## the aqueous cleavage of the Si-N bond of Si(OSiH3)2(NH2)-NHSiH3 (a cluster model of silicon oxynitride) by HO2⁻ (keeping its O-O bond), 3 further explicit waters, etchant at 1 mol/L, associative path
PBE0-D3(BJ)/SMD//B3LYP-D4 results
remark: this method missed its lab check
Gibbs energy of the reactant complex relative to the separated reactants (25 °C): 14.8 kJ/mol
Gibbs energy of the first intermediate relative to the separated reactants (adduct, 25 °C): 6.7 kJ/mol
Gibbs energy of the second transition state relative to the separated reactants (H transfer, 25 °C): 24.4 kJ/mol
Gibbs energy of the second intermediate relative to the separated reactants (adduct, 25 °C): 27.3 kJ/mol
Gibbs energy of the third transition state relative to the separated reactants (Si-N breaks, 25 °C): 42.8 kJ/mol
Gibbs energy of the product complex relative to the separated reactants (25 °C): -14.6 kJ/mol

## reaction in which ClO⁻ in water oxidizes the silicon–silicon bond of the Si model cluster SiF3-SiH3, 3 more waters included explicitly, 1 mol dm⁻³ etchant, oxidation proceeds stepwise
ωB97M-V/SMD//B3LYP-D4 results
remark: this method missed its lab check
Gibbs energy of the reactant complex relative to the separated reactants (25 °C): 34.8 kJ/mol
Gibbs energy of the intermediate relative to the separated reactants (adduct, 25 °C): -25.8 kJ/mol
Gibbs energy of the second transition state relative to the separated reactants (2 Si-O bonds form, Si-Si breaks, O-Cl breaks and 2 H transfers, 25 °C): 34.4 kJ/mol
Gibbs energy of the product complex relative to the separated reactants (25 °C): -505.2 kJ/mol